amorphous ternary oxide containing indium and gallium in a mole ratio of 1 to 5, Ga atom (bonded to 4 O; 1.93 Å from the defect) at an O vacancy (charge 0; the missing O was bonded to 3 Ga; nearest metals Ga at 1.5 Å, Ga at 1.7 Å, Ga at 1.9 Å, Ga at 3.6 Å and Ga at 3.6 Å)
functional: LAK on r²SCAN geometries
remark: such values missed their lab check; a learned potential made the glass
C_Q (e²qQ/h) of ⁷¹Ga: -24.0 MHz

amorphous Ga-Zn oxide (Ga:Zn = 5:1), Ga atom (bonded to 4 O at 1.77 to 1.88 Å), defect-free, quenched sample 3
functional: HSE06 on r²SCAN geometries
remark: such values missed their lab check; a learned potential made the glass
C_Q (e²qQ/h) of ⁷¹Ga: -26.2 MHz

amorphous In-Ga-Zn-O (In:Ga:Zn = 1:4:1), Ga atom (neighbours O at 1.87, 1.93, 2.00, 2.00 and 2.02 Å; nearest metal Ga at 2.77 Å; 2.17 Å from the defect) at an O vacancy (charge +2; the missing O was bonded to 1 In and 2 Ga; nearest metals In at 1.8 Å, Ga at 2.2 Å, Ga at 2.5 Å, In at 3.2 Å and Ga at 3.5 Å)
functional: DFT (r2SCAN)
remark: such values missed their lab check; a learned potential made the glass; includes a lasting rearrangement of the glass
C_Q (e²qQ/h) of ⁷¹Ga: 15.9 MHz
asymmetry parameter of the nuclear quadrupole interaction: 0.53

amorphous ternary oxide containing gallium and zinc in a mole ratio of 2 to 1, Ga atom (bonded to 4 O at 1.80 to 1.90 Å), defect-free, quenched sample 7
functional: HSE06 on r²SCAN geometries
remark: such values missed their lab check; a learned potential made the glass
C_Q (e²qQ/h) of ⁷¹Ga: -13.8 MHz

amorphous In-Ga-Zn-O (In:Ga:Zn = 4:1:1), Ga atom (bonded to 4 O; 3.86 Å from the defect) at an O vacancy holding one H (charge +1; as H on metal; the missing O was bonded to 3 In; nearest metals In at 2.1 Å, In at 2.2 Å, In at 2.9 Å, In at 3.7 Å and In at 3.7 Å)
functional: HSE06 on r²SCAN geometries
remark: such values missed their lab check; a learned potential made the glass
C_Q (e²qQ/h) of ⁷¹Ga: 22.5 MHz

amorphous ternary oxide containing gallium and zinc in a mole ratio of 1 to 1, Ga atom (bonded to 6 O at 1.92 to 2.27 Å), defect-free, quenched sample 7
functional: HSE06 on r²SCAN geometries
remark: such values missed their lab check; a learned potential made the glass
C_Q (e²qQ/h) of ⁷¹Ga: 13.9 MHz

amorphous In-Ga oxide (In:Ga = 1:2), Ga atom (bonded to 5 O; 3.31 Å from the defect) at an O vacancy (charge +2; the missing O was bonded to 3 Ga; nearest metals Ga at 2.2 Å, Ga at 2.6 Å, Ga at 2.6 Å, Ga at 3.1 Å and Ga at 3.2 Å)
functional: DFT (r2SCAN)
remark: such values missed their lab check; a learned potential made the glass; includes a lasting rearrangement of the glass
C_Q (e²qQ/h) of ⁷¹Ga: 13.6 MHz
asymmetry parameter of the nuclear quadrupole interaction: 0.53

amorphous In-Ga-Zn oxide (In:Ga:Zn = 2:3:1), Ga atom (bonded to 5 O at 1.87 to 2.10 Å), defect-free, quenched sample 8
functional: HSE06 on r²SCAN geometries
remark: such values missed their lab check; a learned potential made the glass; the sign means little, as η is near 1
C_Q (e²qQ/h) of ⁷¹Ga: 14.5 MHz

amorphous ternary oxide containing indium and gallium in a mole ratio of 2 to 1, Ga atom (bonded to 6 O; to 5 O without the defect; 2.58 Å from the defect) at two interstitial H from a split H2 (charge 0; as one H on metal and a hydroxyl; the metals nearest to either H are In at 1.8 Å, Ga at 2.6 Å, In at 2.7 Å, In at 2.7 Å and In at 2.8 Å)
functional: LAK on r²SCAN geometries
remark: such values missed their lab check; a learned potential made the glass
C_Q (e²qQ/h) of ⁷¹Ga: -11.4 MHz

amorphous In-Ga-Zn-O (In:Ga:Zn = 1:1:2), Ga atom (neighbours O at 1.86, 1.93, 2.01 and 2.02 Å; H at 1.64 Å; nearest metal Zn at 3.11 Å; 1.64 Å from the defect) at interstitial H (charge -1; as H on metal; nearest metals Ga at 1.6 Å, In at 2.2 Å, Zn at 2.6 Å, Zn at 2.7 Å and Ga at 3.6 Å)
functional: HSE06 on r²SCAN geometries
remark: such values missed their lab check; a learned potential made the glass; usually not the lowest form at this charge; includes a lasting rearrangement of the glass
C_Q (e²qQ/h) of ⁷¹Ga: -17.0 MHz
asymmetry parameter of the nuclear quadrupole interaction: 0.45

amorphous In-Ga-Zn-O (In:Ga:Zn = 1:3:6), Ga atom (bonded to 4 O; 3.67 Å from the defect) at an O vacancy (charge +2; the missing O was bonded to 1 Ga and 3 Zn; nearest metals Zn at 2.2 Å, Ga at 2.3 Å, Zn at 2.5 Å, Zn at 2.6 Å and Ga at 3.1 Å)
functional: DFT (r2SCAN)
remark: such values missed their lab check; a learned potential made the glass; includes a lasting rearrangement of the glass
C_Q (e²qQ/h) of ⁷¹Ga: 12.5 MHz
asymmetry parameter of the nuclear quadrupole interaction: 0.73

amorphous In-Ga-Zn oxide (In:Ga:Zn = 2:1:1), Ga atom (bonded to 4 O; 3.36 Å from the defect) at an O vacancy with one H 2.3 Å away (charge -1; as H on metal; the missing O was bonded to 1 In, 1 Ga and 1 Zn; the metals nearest to the vacant site are Ga at 1.6 Å, In at 1.8 Å, Zn at 2.6 Å, Zn at 2.9 Å and Ga at 3.4 Å)
functional: LAK on r²SCAN geometries
remark: such values missed their lab check; a learned potential made the glass; metals trap two of the electrons, and in HSE06 such forms are almost never as stable as charge +1
C_Q (e²qQ/h) of ⁷¹Ga: 17.0 MHz